Calculations on the gas-phase dissociative ionization e⁻ + Nb(O)Me → NbO + CH3⁺ + 2 e⁻ with PBE0-D3(BJ)//ωB97X-D3(BJ) (remark: not checked against measurements) yield a thermochemical threshold Eth(0 K) of 12.49 eV.
With DFT-HSE06, we obtain for a stack of amorphous HfO2 on amorphous SiO2 (model 2) (interface 1) (remark: one small model of the interface; this method missed its lab check) a ΔEV, EV(a-HfO2) − EV(a-SiO2) of 0.91 eV and a height of the amorphous SiO2 conduction band edge above that of amorphous HfO2 of 1.01 eV.